First-principles data

Q: What does r²SCAN give for the (0 1 0) surface of BiCsN (space group C2/m) (8.1 Å thick layer)?
A: The work function is 2.3 eV.